learned potential, on a structure that it relaxed and DFT didn't run on Mo2N [Cmcm], (001) surface, slab: large finished: machine-learning force field (MLFF) adsorption energy ΔE_ads of H at a geometry relaxed only with the MLFF = -0.52 eV, machine-learning force field (MLFF) adsorption energy ΔE_ads of N at a geometry relaxed only with the MLFF = -0.26 eV, E_ads(H) − E_ads(N) from an MLIP (MLIP-relaxed structure, no DFT relaxation) = -0.26 eV
learned potential, on a structure that it relaxed and DFT didn't run on CoGeSb(1 0 0) surface [P2₁/c], slab: large finished: machine-learning force field (MLFF) adsorption energy ΔE_ads of H at a geometry relaxed only with the MLFF = -0.21 eV, machine-learning force field (MLFF) adsorption energy ΔE_ads of S at a geometry relaxed only with the MLFF = -0.92 eV, E_ads(H) − E_ads(S) from an MLIP (MLIP-relaxed structure, no DFT relaxation) = 0.71 eV
learned potential, on a structure that it relaxed and DFT didn't run on domeykite (Cu₃As), (1 1 0) surface finished: machine-learning force field (MLFF) adsorption energy ΔE_ads of H at a geometry relaxed only with the MLFF = -0.30 eV, E_ads of CH₃ (MLIP energy and geometry, no DFT relaxation) = 0.51 eV, H adsorption energy minus CH₃ adsorption energy from a machine-learned potential (geometry optimised with that potential, not DFT) = -0.82 eV
learned potential, on a structure that it relaxed and DFT didn't run on Ta₆Ru₆AsTe₂₃(1 0 0) surface [Cm], slab: large finished: machine-learning force field (MLFF) adsorption energy ΔE_ads of H at a geometry relaxed only with the MLFF = -0.36 eV, E_ads of CO (MLIP energy and geometry, no DFT relaxation) = -0.12 eV, H adsorption energy minus CO adsorption energy from a machine-learned potential (geometry optimised with that potential, not DFT) = -0.24 eV
learned potential, on a structure that it relaxed and DFT didn't run on Mo₂Ni₃Si(112̄0) surface [P6₃/mmc], slab: large finished: machine-learning force field (MLFF) adsorption energy ΔE_ads of H at a geometry relaxed only with the MLFF = -0.82 eV, machine-learning force field (MLFF) adsorption energy ΔE_ads of N at a geometry relaxed only with the MLFF = -1.59 eV, E_ads(H) − E_ads(N) from an MLIP (MLIP-relaxed structure, no DFT relaxation) = 0.77 eV
learned potential, on a structure that it relaxed and DFT didn't run on RhSeCl(112̄0) surface [R3m], slab: large finished: machine-learning force field (MLFF) adsorption energy ΔE_ads of H at a geometry relaxed only with the MLFF = -0.75 eV
learned potential, on a structure that it relaxed and DFT didn't run on KSc₈Zr₁₂C₁₆S₂Cl₆(0 0 1) surface [C2/m], slab: large finished: machine-learning force field (MLFF) adsorption energy ΔE_ads of H at a geometry relaxed only with the MLFF = -0.28 eV
learned potential, on a structure that it relaxed and DFT didn't run on Sc₂BC₂(0 0 1) surface [I4/mmm] finished: machine-learning force field (MLFF) adsorption energy ΔE_ads of H at a geometry relaxed only with the MLFF = 0.10 eV, E_ads of CO (MLIP energy and geometry, no DFT relaxation) = -1.87 eV, H adsorption energy minus CO adsorption energy from a machine-learned potential (geometry optimised with that potential, not DFT) = 1.97 eV